Calculated properties

PET-OMAD-S (machine-learned potential) gives the (0 0 1) face of Na3NbSe4 (I-43m) (film thickness 11.0 Å) a γ_surf of 0.21 J m⁻².
DFT-PBEsol predicts that the (0 0 1) face of ordered NiGe0.5Si0.5 (P21/m) (film thickness 11.3 Å) has a work function of 4.50 eV.